Calculated properties

Within r2SCAN meta-GGA, Hg₂Cd₂STe₃ in No. 47 is found to have an electronic density of states near the Fermi level (within about 0.2 eV) of 0.322 states/eV per atom.

TiSn₃S₇Se in No. 160 (-1% axial strain in the [0001] direction) was studied in r2SCAN meta-GGA (remark: doubtful), where its reciprocal of the direction-averaged inverse hole effective mass equals 0.920 m0.

La3Cu4Sn4 in I-43m was studied in PET-OMat-S (machine-learned potential), where its incompressibility equals 69 GPa.

Within optB88-vdW, Ru9Pt in P-6m2 is found to have a calculated electronic band gap of 0.00 eV.